First-principles data

- AcTc4Ga2 (Cmmm, #65): isotropic Eliashberg theory in PBEsol superconducting transition temperature from isotropic Eliashberg theory 4.9 K
- PrPdP (P63/mmc, #194): DFT-PBEsol mean linear thermal expansion coefficient at 300 K (full QHA, PBEsol) 10.2 ppm/K